We ran r2SCAN+rVV10 on a bilayer with CdI2 on top of PbI2 and found that its interface dipole is -0.006 eV.

When P42/nmc ZrO2 (101) on a R3m Sb2TeSe2 (0001) substrate is calculated with r2SCAN+rVV10, the interface dipole is 0.04 eV.

We ran r2SCAN+rVV10 on a bilayer with SnS2 on top of BiTeI and found that its interface dipole is 0.037 eV.

When Fd-3m C (100) on a P63mc CdS (10-10) substrate is calculated with r2SCAN+rVV10, the interface dipole is -0.04 eV.

When I4/mmm WSi2 (001) on a R-3m CuRhO2 (10-14) substrate is calculated with r2SCAN+rVV10, the interface dipole is -0.99 eV.

We ran r2SCAN+rVV10 on Pbca PdSe2 (001) on a F-43m SiGe (110) substrate and found that its interface dipole is 0.25 eV.

We ran r2SCAN+rVV10 on R-3m SrZrN2 (10-14) on a Cmc21 Ag2GeS3 (100) substrate and found that its interface dipole is -1.97 eV.

When Fm-3m ZrO2 (111) on a F-43m InSb (111)A substrate is calculated with r2SCAN+rVV10, the interface dipole is -0.48 eV.

When Fd-3m C (100) on an Amm2 BaTiO3 (100) substrate is calculated with r2SCAN+rVV10, the interface dipole is 1.52 eV.

When P21212 Pd7Se4(100) on Cmcm Ta3N5(110) is calculated with r2SCAN+rVV10, the interface dipole is 0.60 eV.

We ran r2SCAN+rVV10 on Im-3m Cr (110) on a F-43m NbFeSb (110) substrate and found that its interface dipole is 0.78 eV.

When P63mc MoN(10-10) on P-43m Cu3TaSe4(100) is calculated with r2SCAN+rVV10, the interface dipole is -0.08 eV.

When Pm-3m LaPd3 (100) on a C2/m AlNbO4 (001) substrate is calculated with r2SCAN+rVV10, the interface dipole is 0.53 eV.

We ran r2SCAN+rVV10 on I-42d ZnSnAs2 (100) on an I-42d CdSnAs2 (100) substrate, lattice match 2 and found that its interface dipole is 0.10 eV.

When BiTeCl on phosphorene is calculated with r2SCAN+rVV10 (remark: unreliable, as it has next to no gap), the interface dipole is -0.02 eV.

We ran r2SCAN+rVV10 on P3121 BiPO4 (0001) on a P63mc InN (0001)A substrate and found that its interface dipole is 1.30 eV.

When Fd-3m ZnAl2O4 (100) on an Immm K2PtS2 (011) substrate is calculated with r2SCAN+rVV10, the interface dipole is 0.84 eV.

We ran r2SCAN+rVV10 on Im-3m Li (110) on a P3221 SiO2 (01-11) substrate and found that its interface dipole is 0.16 eV.

When C2/c SrAl4O7 (100) on a R3m Sb2TeSe2 (0001) substrate is calculated with r2SCAN+rVV10, the interface dipole is -0.18 eV.

We ran r2SCAN+rVV10 on C2/m Ga4GeO8(001) on Imma Zn2SnO4(001) [spinel (100)] and found that its interface dipole is 2.06 eV.

We ran r2SCAN+rVV10 on a bilayer with HgI2 on top of GaS and found that its interface dipole is 0.034 eV.

When a bilayer with HfS3 on top of BiITe is calculated with r2SCAN+rVV10, the interface dipole is -0.018 eV.

When Pnma MoO3 (100) on a R-3m Bi2Te3 (0001) substrate is calculated with r2SCAN+rVV10, the interface dipole is 1.63 eV.

When R-3m SrZrN2 (10-14) on a Fm-3m CaO (100) substrate is calculated with r2SCAN+rVV10, the interface dipole is 0.32 eV.